First-principles data

1. VTaAs2Br2, two-dimensional structure: GGA-PBE (remark: doubtful) workfunction 3.89 eV
2. trigonal InBNSb [P3m1]: PET-OMat-S (machine-learned potential) (remark: doubtful: it includes the strain energy of another functional's geometry) ΔE_f 0.59 eV per atom
3. Mo2S3Se, two-dimensional structure: AM05 (remark: doubtful) directionally averaged hole effective mass (harmonic mean) 0.595 m_0
4. magnesium aluminum hydride (MgAl2H8), two-dimensional structure, biaxial strain ε_∥ = +1.5%: r²SCAN calculated minimum direct band gap 5.314 eV
5. cristobalite-type BPO4 [I-4]: AM05 (remark: without LO-TO splitting) highest phonon wavenumber at q = 0 (without LO–TO splitting) 1109 cm⁻¹
6. rhombohedral lithium bismuthate (LiBiO3) [R3c], at a pressure of 12 GPa: PBE0@PBE calculated minimum direct band gap 2.985 eV [experiment: LiBiO3 (Pccn) at ambient pressure: optical gap 1.8 eV (diffuse reflectance)]
7. tetragonal Hf3ZrO8 [I-42m], +1% strain applied along the [001] axis: GGA-PBEsol atomic volume 11.0 Å3/atom
8. SnC [P63mc], +3% uniaxial strain along [1-100]: GGA-PBEsol directionally averaged hole effective mass (harmonic mean) 0.187 m_0, E(ε) − E(0) 9.945 meV atom⁻¹, σ (uniaxial, tension positive) 6.909 GPa